Calculated properties

At the r2SCAN molecular dynamics level, the recoil ejection of HfF4 from the surface of restructured form of amorphous HfO2 with F (11.81 eV recoil along the outward surface normal applied to HfF4 as a unit, bridging ligands included, 2 Hf-O and 3 F-Hf surface bonds, Hf 1.90 Å beneath the topmost atom, 1.19 nm² supercell, T = 0 K, single MD trajectory) (remark: may be off, as the trajectory didn't conserve energy well; a learned potential made the glass) shows a magnetisation integrated within the HfF4 group's atomic spheres at t = 20.04 fs of 0.00 μB, a magnetisation integrated within the HfF4 group's atomic spheres at t = 38.04 fs of 0.00 μB, a magnetisation integrated within the HfF4 group's atomic spheres at t = 65.04 fs of 0.00 μB, a magnetisation integrated within the HfF4 group's atomic spheres at t = 100.95 fs of 0.00 μB, a magnetisation integrated within the HfF4 group's atomic spheres at t = 150.57 fs of 0.00 μB and a magnetisation integrated within the HfF4 group's atomic spheres at t = 220.09 fs of 0.00 μB.